DFT results

* ordered Ta0.75Nb0.25CoGe (#215): SG4 (remark: without LO-TO splitting) highest optical phonon frequency at Γ 320 1/cm
* TiIrCdAl intermetallic (#216): PET-MAD-S 1.6 (machine-learned potential) (remark: without LO-TO splitting) highest optical phonon frequency at Γ 272 1/cm